* iridium(IV) oxide (IrO₂) [P4₂/mnm], Nᵢ, N kicks out one O and occupies its site, N₂ partial pressure of 1 bar, neglecting compound formation: PBEsol on rescaled r2SCAN geometries (remark: not checked against measurements) common logarithm of the equilibrium N-to-host atom ratio in solid solution at 100 °C -54.4, common logarithm of the equilibrium N-to-host atom ratio in solid solution at 400 °C -32.2, common logarithm of the equilibrium N-to-host atom ratio in solid solution at 800 °C -21.9
* elemental tantalum (Ta) [Im3̄m], Nᵢ, in equilibrium with NH₃ and H₂ at 1 bar each, compound phases excluded: PBEsol on rescaled r2SCAN geometries (remark: the same calculation in r2SCAN missed its lab check on heats of solution; beyond the dilute limit, so only a formal value) common logarithm of the equilibrium N-to-host atom ratio in solid solution at 100 °C 26.7, common logarithm of the equilibrium N-to-host atom ratio in solid solution at 400 °C 15.5, common logarithm of the equilibrium N-to-host atom ratio in solid solution at 800 °C 10.6